DFT results

adsorbed cyclo-CH(O)CHCHCHCH on the (10-11) surface of ruthenium | r²SCAN+rVV10//rev-vdW-DF2 (remark: the same calculation in rev-vdW-DF2 missed its lab check) | ΔEf (vs. H2O(g), CH4(g), H2(g)): 4.29 eV
RhCl on O/Rh(111) at an O precoverage of 9.9 atoms/nm², in-plane cell area 1.01 nm² | rev-vdW-DF2 (remark: this method missed its lab check on clean surfaces; the layer rearranges into a higher form than its reference, and a lower one may exist; the search may have missed a lower arrangement of the layer) | formation energy referenced to solid Rh and gas-phase HCl and H2: 1.00 eV | change in adsorption energy relative to the clean surface (positive = weaker binding): 0.77 eV
CH2 adsorbed on Mo(110) precovered with 5.3 CH3 per nm², 1.12 nm² cell | optB88-vdW//rev-vdW-DF2 (remark: the same calculation in rev-vdW-DF2 missed its lab check on clean surfaces; the layer rearranges into a higher form than its reference, and a lower one may exist) | formation energy ΔEf with respect to gaseous CH4 and H2: 0.62 eV | change in adsorption energy relative to the clean surface (positive = weaker binding): 0.32 eV
F on O's site in amorphous InGaZnO4, at an O site originally bonded to Zn at 1.91 Å, In at 2.09 Å, In at 2.18 Å, In at 2.27 Å, Fermi level at the conduction band minimum, against ½F2 and ½O2 | DD-PBE0 (remark: a learned potential made the glass; not checked against measurements; one site in one model) | defect formation energy, q = +1: -0.03 eV | defect formation energy, q = -1: 0.05 eV